r2SCAN+rVV10 with HSE06 band edges gives the rhombohedral Sr2NBr(10-11)/monoclinic Cu2SiS3(010) heterointerface a valence offset (film less substrate) of 0.754 eV and a conduction offset (film less substrate) of 1.13 eV. r2SCAN+rVV10 predicts that cubic Ta(110) on orthorhombic SrGd2O4(100), coincidence cell 2 has a shortest distance across of 1.97 Å and an interface dipole of 2.89 eV.